Computed values

1. Hf$_3$Sn$_2$ [#127]: optB88-vdW heat of formation -0.2 eV per atom
2. GeBiS [#12]: MS0 (remark: doubtful: it includes the strain energy of another functional's geometry) heat of formation -0.1 eV per atom
3. NiCo$_2$Ge$_2$ [#127]: MACE-MPA-0 (machine-learned potential) heat of formation -0.1 eV per atom
4. Ti$_2$ZrO$_6$ [#164]: r2SCAN heat of formation -3.3 eV per atom